Computed values

* VBi2SbO8 (#2): DFT (r2SCAN) mean electron effective mass 0.56 m_e
* antimony phosphate (#11): PBE+D4 mean electron effective mass 1.15 m_e
* rhombohedral boron nitride, 2D sheet, thickness of 3 layers: DFT-LDA mean electron effective mass 0.49 m_e
* NbBiBa2O6 (#87): optB88-vdW mean electron effective mass 0.56 m_e
* Si3GeAs4O2 (P1): PBE+D3 mean electron effective mass 0.32 m_e
* Ba4S3O (#221): DFT-LDA mean electron effective mass 0.41 m_e
* GaInS3 (#161): DFT (PBE) mean electron effective mass 0.08 m_e
* palladium thiophosphate (#164): PBE+D3(BJ) mean electron effective mass 1.08 m_e